Crystal, Symmetry, Theory, Calculated band gap [eV]
TcAgO4, "I4_1/amd, No. 141", r2SCAN+rVV10, 2.0
Li2HgCdSb2, P-4m2, r2SCANh, 0.4